DFT results

## MgZrSb, (001) thin film, ca. 7 Å thick, in the ordered crystal's own setting
DFT-r2SCAN results
density of states within about 0.2 eV of the Fermi level: 0.490 states/eV per atom

## YRhPdIn (space group F-43m, No. 216), (110) slab, 7.0 Å slab
DFT-PBEsol results
density of states within about 0.2 eV of the Fermi level: 0.676 states/eV per atom

## NbCoGe (space group Pnma, No. 62), (100) slab, 9.4 Å slab
DFT-r2SCAN results
density of states within about 0.2 eV of the Fermi level: 0.471 states/eV per atom

## Nb2Se (space group P4/nmm, No. 129), 2D sheet, 1-layer-thick film
DFT (LDA) results
density of states within about 0.2 eV of the Fermi level: 0.709 states/eV per atom

## TaCo2Ni, (0001) film, about 12 Å thick (on the ordered crystal's own axes)
DFT-r2SCAN results
density of states within about 0.2 eV of the Fermi level: 0.593 states/eV per atom
spin polarisation near the Fermi level: -69.34 %
largest spin moment on one atom: 1.169 μB

## Rh5CoAl4 (space group P4/mmm, No. 123), (110) slab, 6.3 Å slab
DFT-r2SCAN results
density of states within about 0.2 eV of the Fermi level: 0.480 states/eV per atom
spin polarisation near the Fermi level: -20.29 %
largest spin moment on one atom: 2.348 μB

## Sc2O, (101) thin film, ~12 Å thick, outermost Sc replaced by Lu
DFT-PBEsol results
density of states within about 0.2 eV of the Fermi level: 0.935 states/eV per atom

## Rh3Sn (space group I4/mmm, No. 139), (100) slab, 7.9 Å slab
DFT-r2SCAN results
density of states within about 0.2 eV of the Fermi level: 0.923 states/eV per atom

## VAu3 (space group P63/mmc, No. 194), (10-10) slab, 9.9 Å slab
DFT (LDA) results
remark: not the ground state
density of states within about 0.2 eV of the Fermi level: 1.094 states/eV per atom
spin polarisation near the Fermi level: 54.85 %
largest spin moment on one atom: 2.062 μB

## CoNi2InSb (space group P-6m2, No. 187), (11-20) slab, 6.2 Å slab
r²SCAN+rVV10 results
density of states within about 0.2 eV of the Fermi level: 0.816 states/eV per atom

## IrNi3B2, (100) thin film, ~11 Å slab cut parallel to {111} of the cubic parent structure, with Co occupying the outermost Ir sites
DFT-r2SCAN results
density of states within about 0.2 eV of the Fermi level: 0.460 states/eV per atom
spin polarisation near the Fermi level: -7.51 %
largest spin moment on one atom: 1.750 μB

## Pd3Se (space group Cmcm), (110) surface, 13.6 Å film
DFT-HSE06 results
density of states within about 0.2 eV of the Fermi level: 0.382 states/eV per atom

## Zr2TiRuN4 (space group P21/m), (010) surface, 8.0 Å film
DFT-PBEsol results
density of states within about 0.2 eV of the Fermi level: 0.373 states/eV per atom

## ScZrSnC (space group P63mc), (10-10) surface, 11.6 Å film
r²SCAN+SOC results
remark: doubtful
density of states within about 0.2 eV of the Fermi level: 0.414 states/eV per atom

## Pt2AgZn2, (100) thin film, around 7 Å in thickness, indices relative to the ordered structure's axes, outermost Pt exchanged for Pd
DFT-HSE06 results
density of states within about 0.2 eV of the Fermi level: 0.266 states/eV per atom

## CdSnZn2Te4 (space group C2/m, No. 12), (100) slab, 20.5 Å slab
DFT-HSE06 results
density of states within about 0.2 eV of the Fermi level: 0.103 states/eV per atom

## YSc2Ni3, (110) thin film, ~9 Å thick, outermost Sc replaced by Hf
DFT-PBEsol results
density of states within about 0.2 eV of the Fermi level: 0.790 states/eV per atom

## Zr2AuZn (space group P4/mmm, No. 123)
DFT-r2SCAN results
density of states within about 0.2 eV of the Fermi level: 0.937 states/eV per atom
mean Fermi velocity: 3.667 10⁵ m/s

## BaPd2Au (space group R-3m, No. 166), (10-10) slab, 6.7 Å slab
DFT-HSE06 results
density of states within about 0.2 eV of the Fermi level: 0.263 states/eV per atom

## V2W5, (001) film, about 14 Å thick ({310} on the underlying cubic axes), with Ta for the outermost W
DFT-PBEsol results
density of states within about 0.2 eV of the Fermi level: 0.758 states/eV per atom

## NiAgCu2In2 (space group P3m1), (11-20) surface, 6.6 Å film
DFT-HSE06 results
remark: doubtful
density of states within about 0.2 eV of the Fermi level: 0.319 states/eV per atom

## cubic zirconium trialuminide
DFT (LDA) results
density of states within about 0.2 eV of the Fermi level: 0.461 states/eV per atom
mean Fermi velocity: 7.073 10⁵ m/s

## Ti6GaN, (11-20) film, about 12 Å thick (on the ordered crystal's own axes)
optB88-vdW results
density of states within about 0.2 eV of the Fermi level: 1.225 states/eV per atom

## Mn2Rh3Ge (space group P-3m1, No. 164), (11-20) slab, 8.5 Å slab
DFT-PBEsol results
density of states within about 0.2 eV of the Fermi level: 0.828 states/eV per atom
spin polarisation near the Fermi level: 25.66 %
largest spin moment on one atom: 3.877 μB

## Ti3Se (space group Cmcm, No. 63), (010) slab, 14.1 Å slab
DFT (LDA) results
density of states within about 0.2 eV of the Fermi level: 1.182 states/eV per atom

## TiCo2Si, (110) film, about 8 Å thick, with Ni for the outermost Co
DFT-HSE06 results
density of states within about 0.2 eV of the Fermi level: 0.141 states/eV per atom
spin polarisation near the Fermi level: 33.12 %

## Ti4NbRu5 (space group P4/mmm), (110) surface, 4.3 Å film
BLYP results
density of states within about 0.2 eV of the Fermi level: 0.684 states/eV per atom

## Y2ScGa6 (space group P6/mmm, No. 191), (10-10) slab, 19.0 Å slab
DFT-HSE06 results
density of states within about 0.2 eV of the Fermi level: 0.392 states/eV per atom

## Ti4FeRh (space group P4/mmm, No. 123)
r²SCAN+rVV10 results
density of states within about 0.2 eV of the Fermi level: 0.765 states/eV per atom

## CaYO4 (space group Cm, No. 8), (010) slab, 3.7 Å slab
DFT (LDA) results
density of states within about 0.2 eV of the Fermi level: 1.155 states/eV per atom

## Mo4Rh5Zn (space group P4/mmm, No. 123), (110) slab, 3.9 Å slab
DFT-r2SCAN results
density of states within about 0.2 eV of the Fermi level: 0.954 states/eV per atom

## CoPt2Ni (space group Pmm2)
DFT-HSE06 results
remark: doubtful: the cells may be in different spin or electronic states, so their differences needn't come from the stated change
density of states within about 0.2 eV of the Fermi level: 0.393 states/eV per atom
spin polarisation near the Fermi level: -40.66 %
largest spin moment on one atom: 2.393 μB